First-principles data

formula & symmetry & system & functional & Sb–O nearest-neighbour bond length for charge +3 [Å] & off-center displacement of Sb (charge state +3) [Å] & Sb–O nearest-neighbour bond length for charge +2 [Å] & off-center displacement of Sb (charge state +2) [Å] & Sb–O nearest-neighbour bond length for charge +1 [Å] & off-center displacement of Sb (charge state +1) [Å] \\
\hline
magnesium aluminum oxide spinel & Fd-3m & Sb atom occupying a Mg lattice site & DD-RSH-CAM & 1.85 & 0.00 & 1.96 & 0.01 & 2.07 & 0.01 \\